Calculated properties

formula, space group, case, functional, absolute Seebeck coefficient S(T = 600 K) at doping level N = 1e+18 cm⁻³ [μV/K], absolute Seebeck coefficient S(T = 600 K) at doping level N = 1e+19 cm⁻³ [μV/K], absolute Seebeck coefficient S(T = 600 K) at doping level N = 1e+20 cm⁻³ [μV/K], absolute Seebeck coefficient S(T = 600 K) at doping level N = 1e+21 cm⁻³ [μV/K]
orthorhombic KAuO2, "Pmmm, no. 47", p-type conduction, r2SCAN+SOC, 743, 545, 352, 191
hexagonal LaAgO2, "P63/mmc, no. 194", electrons as charge carriers, r2SCAN+SOC, -609, -413, -236, -114
monoclinic Bi2Sn4Se7, "C2/m, no. 12", electrons as charge carriers, HSE06+SOC, -51, -56, -84, -34
orthorhombic InCl, "Cmcm, no. 63", p-type conduction, HSE06+SOC, 540, 343, 156, 26